DFT results

We ran HISS on GdPt3Ge (P4mm) and found that its bulk modulus B_0 is 139 GPa.
We ran HSE on PtPd2NiGe4 (Pm) ([001] axis strained by +4.5%, remaining dimensions unchanged) and found that its calculated VBM–CBM gap is 0.0 eV.
We ran r²SCAN on Ba4SnGe3O12 (P1) (-2% (001) biaxial strain) and found that its volume is 17 Å3/atom.
We ran PBEsol0 on Al6MoO12 (R-3) and found that its lowest zone-center optical phonon frequency (negative if imaginary) is 199.5 cm⁻¹.
We ran r2SCAN+D3(BJ) on C4H9P7 (P21/m) and found that its directionally averaged hole effective mass (harmonic mean) is 1.592 m_0.
When Ga4Si3GeO14 (R-3m) is calculated with mBJ, the directionally averaged hole effective mass (harmonic mean) is 1.808 m_0.
We ran vdW-DF-C09 on Si6H22N2O6P2 (P21/c) (remark: doubtful: it includes the strain energy of another functional's geometry) and found that its heat of formation is -0.6 eV atom⁻¹.
We ran r²SCAN on Zr4VB3N2 (R-3m) (remark: doubtful: it includes the strain energy of another functional's geometry) and found that its heat of formation is -1.1 eV atom⁻¹.
We ran r²SCAN on FeGa3 (P42/mnm) and found that its electron effective mass m* is 0.95 m_0.
When Ca2PtAu (Amm2) (-1.2% [100] uniaxial strain) is calculated with vdW-DF2, the volume is 26 Å3/atom.
When Cd7S5Se2 (C2/m) is calculated with MACE-MPA-0 (machine-learned potential), the lowest zone-center optical phonon frequency (negative if imaginary) is 30.83 cm⁻¹.
We ran EAM (force field) on CoPt2Pd3 (R32) and found that its volume is 14 Å3/atom.
We ran DFT-LDA on Be5Fe (F-43m) ([001] axis strained by +3%, remaining dimensions unchanged) and found that its calculated VBM–CBM gap is 0.0 eV.
When ZnInGaSnN4 (Aem2) (Cm atomic arrangement with 100% mixed pairs) is calculated with r²SCAN, the directionally averaged hole effective mass (harmonic mean) is 0.196 m_0 and the E − E(Pm ordering) is -42.43 meV atom⁻¹.
We ran r²SCAN on RuAu3Al4 (P4/mmm) and found that its density is 10.93 g/cm³, its average nearest-neighbor distance is 2.684 Å, its lattice constant a is 4.273 Å, its cell length c is 6.657 Å and its average distance from the Au site to its 12 nearest neighbors is 2.824 Å.
We ran GGA-PBEsol on Fe3CoS6 (R-3) and found that its heat of formation is -0.5 eV atom⁻¹.
When Hf2NbMo3 (R-3m) (+2% biaxial strain in the (0001) plane, other dimensions held) is calculated with r2SCAN+SOC, the average DOS within approximately ±0.2 eV of the Fermi level is 0.582 states/eV per atom.
We ran GGA-PBEsol on Zr2Au2Al3Ga (Fmmm) and found that its heat of formation is -0.6 eV atom⁻¹.
We ran GGA-PBEsol on RbNaCu4Cl4I2 (Pm) and found that its volume is 25 Å3/atom.
When Sc4CuO7 (C2/m) is calculated with r²SCAN, the density is 4.478 g/cm³, the average nearest-neighbor distance is 2.016 Å, the lattice constant a is 11.48 Å, the cell parameter along the b axis is 3.685 Å, the cell length c is 8.275 Å and the conventional-cell β is 131.2 deg.
We ran r²SCAN on Nb4Ru4CN3 (Amm2) and found that its average DOS within approximately ±0.4 eV of the Fermi level is 0.591 states/eV per atom and its E − E(I4mm ordering) is -4.492 meV atom⁻¹.
When BaSrLa2N2O2 (R3m) (R3m order with 10% unlike pairs) is calculated with HSE, the heat of formation is -2.0 eV atom⁻¹.
When InGaS3 (Cmc21) (+1.2% (010) biaxial strain) is calculated with r2SCAN+D3(BJ), the volume is 23 Å3/atom.
When LaOH (F-43m) is calculated with MACE-MPA-0 (machine-learned potential), the heat of formation is -2.4 eV atom⁻¹.